Computed values

Task: estimate the PBEsol on r2SCAN geometries result for dissolved Ti in CuAl2 (I4/mcm) (rich limits set by the pure elements or spontaneous vacancies, ignoring other compounds) (remark: the same calculation in r2SCAN missed its lab check).
Answer: activation energy for Al-vacancy-mediated diffusion at equilibrium under Cu-rich conditions, referenced to the most stable site 1.86 eV and Q (V_Al mechanism, equilibrium, Al-rich, from the most stable site) 2.12 eV

Q: What does PBEsol on r2SCAN geometries give for Sn solute in tetragonal titanium trialuminide (I4/mmm, No. 139) (rich conditions defined by equilibrium with the elemental solids or by vacancy formation energies falling to zero, other intermetallic or compound phases disregarded) (remark: the same calculation in r2SCAN missed its lab check; this route is in doubt)?
A: The activation energy for Al-vacancy-mediated diffusion at equilibrium under Ti-rich conditions, referenced to the most stable site is 2.57 eV and the Q (V_Al mechanism, equilibrium, Al-rich, from the most stable site) is 3.11 eV.

Q: What does PBEsol on r2SCAN geometries give for dissolved In in Al3Sc (Pm-3m) (rich limits set by the pure elements or spontaneous vacancies, ignoring other compounds) (remark: the same calculation in r2SCAN missed its lab check)?
A: The Q (V_Al mechanism, equilibrium, Al-rich, from the most stable site) is 2.46 eV and the activation energy for Al-vacancy-mediated diffusion at equilibrium under Sc-rich conditions, referenced to the most stable site is 1.83 eV.

Task: estimate the optB86b-vdW on r2SCAN geometries result for dissolved Ru in NiAl (Pm-3m) (rich limits set by the pure elements or spontaneous vacancies, ignoring other compounds) (remark: the same calculation in r2SCAN missed its lab check; this route is in doubt).
Answer: activation energy for Al-vacancy-mediated diffusion at equilibrium under Ni-rich conditions, referenced to the most stable site 3.20 eV and Q (V_Al mechanism, equilibrium, Al-rich, from the most stable site) 6.39 eV